Computed values

When PbNiCu2O4 in P2/m, No. 10 (at the lattice parameters of Cu2NiSnO4) is calculated with PBEsol, the average DOS within approximately ±0.2 eV of the Fermi level is 0.191 states/eV per atom, the spin polarization around the Fermi energy is 70.92 % and the largest on-site spin moment is 1.425 Bohr magnetons.
When CoRuZrSc in P4mm, No. 99 (+1.2% (100) biaxial strain) is calculated with PET-OMat-S (machine-learned potential) (remark: without LO-TO splitting), the maximum zone-center phonon frequency (no LO-TO splitting) is 286 cm-1.
We ran HSEsol on ordered MnCo2In2.5Ga0.5 in I4/mmm, No. 139 and found that its total magnetic moment per atom is 1.17 μB per atom.
We ran PBEsol on Au2GeSb in R-3m, No. 166 and found that its basal-plane ρλ is 7.520 10⁻¹⁶ Ω m² and its ρλ along the c-axis is 8.469 10⁻¹⁶ Ω m².
We ran PBEsol on KCs2SbF6 in Fm-3m, No. 225 and found that its minimum optical phonon frequency ω_min at the Γ point (imaginary modes negative) is -54.88 cm-1.
We ran HSEsol on GaAl5N3As3 in P3m1 and found that its calculated bandgap energy is 0.00 eV.
When Sn2Pb3MgSe6 in P3m1, No. 156 is calculated with HSE06, the ΔEf is -0.64 eV/atom.
When Fe4Nb in I4/mmm, No. 139 is calculated with PBEsol+DMFT, the maximum dynamically screened moment of a d shell in the paramagnetic state is 2.095 Bohr magnetons and the maximum instantaneous local moment of a d shell is 2.519 Bohr magnetons.
When Al2IrPt in I-4m2, No. 119 is calculated with SevenNet-l3i5 (machine-learned potential), the ΔEf is -0.83 eV/atom.
We ran LDA on AlRh2Mo in P4/mmm, No. 123 and found that its ΔEf is -0.64 eV/atom.
When VNb2C2 in Immm is calculated with MS1, the ΔEf is -0.50 eV/atom.
We ran HSE06 on ordered RuGe0.5Sn0.5 in P4/mmm, No. 123 and found that its average DOS within approximately ±0.2 eV of the Fermi level is 0.112 states/eV per atom.